Computed values

With rev-vdW-DF2, we obtain for Co/Si-terminated CoSi(100) with one Si atom in the outermost plane replaced by C (remark: this method missed its lab check on pure metals; the clean slab may be magnetic) a substitution energy (C taken from gaseous CH4 minus 2 H2, Si returned to solid Si) of 3.52 eV.
Calculations on the Ag_Sc defect 2.6 Å beneath the Al/Sc-terminated (111) surface of Al$_3$Sc with r²SCAN+rVV10 on rescaled rev-vdW-DF2 geometries (remark: the same calculation in rev-vdW-DF2 missed its lab check on pure metals) yield a substitution energy (Ag taken from solid Ag, Sc returned to solid Sc) of 2.35 eV and a segregation energy (from the like site 4.9 Å deep, negative if this site is favored) of -0.62 eV.
Calculations on a single N-for-Al substitution in the terminating Al plane of RuAl(100) (N relaxes off the site) with BEEF-vdW on rescaled rev-vdW-DF2 geometries (remark: the same calculation in rev-vdW-DF2 missed its lab check on pure metals) yield a substitution energy (N taken from gaseous NH3 minus 3/2 H2, Al returned to solid Al) of 2.87 eV and a segregation energy (from the like site 5.8 Å deep, negative if this site is favored) of -1.98 eV.
With RPBE on rescaled rev-vdW-DF2 geometries, we obtain for W in place of one Co atom 0.2 Å below the Al/Co-terminated CoAl(110) surface (remark: the same calculation in rev-vdW-DF2 missed its lab check on pure metals) a substitution energy (W taken from solid W, Co returned to ferromagnetic solid Co) of 2.10 eV and a segregation energy (from the like site 4.1 Å deep, negative if this site is favored) of -0.76 eV.
With r²SCAN+rVV10 on rescaled rev-vdW-DF2 geometries, we obtain for I in place of one Si atom 3.5 Å below the Ni-terminated δ-Ni2Si(100) surface (axes b < a < c, I relaxes off the site) (remark: the same calculation in rev-vdW-DF2 missed its lab check on pure metals; the clean slab may be magnetic; a host atom moved far off its site) a substitution energy (I taken from gaseous HI minus ½ H2, Si returned to solid Si) of 3.93 eV.
Calculations on In in place of one Nb atom 1.2 Å below the Si-terminated NbSi2(10-12) surface (In relaxes off the site) with rev-vdW-DF2 (remark: this method missed its lab check on pure metals) yield a substitution energy (In taken from gaseous InH3 minus 3/2 H2, Nb returned to solid Nb) of -0.73 eV and a segregation energy (from the like site 4.1 Å deep, negative if this site is favored) of -2.80 eV.
Calculations on Ge_Si in PtSi(011) (Si termination, depth 5.1 Å) (axes b < a < c) with BEEF-vdW on rescaled rev-vdW-DF2 geometries (remark: the same calculation in rev-vdW-DF2 missed its lab check on pure metals) yield a substitution energy (Ge taken from solid Ge, Si returned to solid Si) of 0.46 eV.
With RPBE on rescaled rev-vdW-DF2 geometries, we obtain for the Ni_Rh defect 2.3 Å beneath the Al/Rh-terminated (110) surface of RhAl (remark: the same calculation in rev-vdW-DF2 missed its lab check on pure metals) a substitution energy (Ni taken from ferromagnetic solid Ni, Rh returned to solid Rh) of 0.90 eV and a segregation energy (from the like site 4.3 Å deep, negative if this site is favored) of -0.19 eV.
Calculations on hafnium incorporated at one Si lattice site 0.5 Å beneath the Si-terminated (112) surface of MoSi$_2$ (tetragonal) with BEEF-vdW on rescaled rev-vdW-DF2 geometries (remark: the same calculation in rev-vdW-DF2 missed its lab check on pure metals) yield a substitution energy (Hf taken from solid Hf, Si returned to solid Si) of 0.09 eV and a segregation energy (from the like site 4.4 Å deep, negative if this site is favored) of -1.08 eV.
With rev-vdW-DF2, we obtain for Mg_Si in IrSi(011) (Si termination, depth 1.5 Å) (axes b < a < c) (remark: this method missed its lab check on pure metals) a substitution energy (Mg taken from solid Mg, Si returned to solid Si) of 1.61 eV.
Calculations on Sb in place of one Cu atom 3.6 Å below the Cu(100) surface with rev-vdW-DF2 (remark: this method missed its lab check on pure metals) yield a substitution energy (Sb taken from gaseous SbH3 minus 3/2 H2, Cu returned to solid Cu) of -0.84 eV and a segregation energy (from the like site 5.4 Å deep, negative if this site is favored) of 0.02 eV.
With r²SCAN+rVV10 on rescaled rev-vdW-DF2 geometries, we obtain for a substitutional Si impurity at a lattice site 4.2 Å beneath the (0001) surface of Ru (remark: the same calculation in rev-vdW-DF2 missed its lab check on pure metals) a substitution energy (Si taken from solid Si, Ru returned to solid Ru) of -0.35 eV.
With r²SCAN+rVV10 on rescaled rev-vdW-DF2 geometries, we obtain for Ta in place of one Si atom 2.1 Å below the Ru/Si-terminated CsCl-type RuSi(110) surface (remark: the same calculation in rev-vdW-DF2 missed its lab check on pure metals) a substitution energy (Ta taken from solid Ta, Si returned to solid Si) of 0.07 eV and a segregation energy (from the like site 4.2 Å deep, negative if this site is favored) of -0.36 eV.
With RPBE on rescaled rev-vdW-DF2 geometries, we obtain for a substitutional Hf impurity at a lattice site 2.2 Å beneath the (110) surface of W (remark: the same calculation in rev-vdW-DF2 missed its lab check on pure metals) a substitution energy (Hf taken from solid Hf, W returned to solid W) of -0.15 eV and a segregation energy (from the like site 4.4 Å deep, negative if this site is favored) of 0.06 eV.
Calculations on B in place of one Rh atom 4.0 Å below the Rh(110) surface (B relaxes off the site) with rev-vdW-DF2 (remark: this method missed its lab check on pure metals) yield a substitution energy (B taken from gaseous BH3 minus 3/2 H2, Rh returned to solid Rh) of -0.08 eV and a segregation energy (from the like site 5.2 Å deep, negative if this site is favored) of 0.00 eV.
Calculations on Ag_Al in Al$_3$Ti(110) (Al termination, depth 4.0 Å) with rev-vdW-DF2 (remark: this method missed its lab check on pure metals) yield a substitution energy (Ag taken from solid Ag, Al returned to solid Al) of 1.41 eV.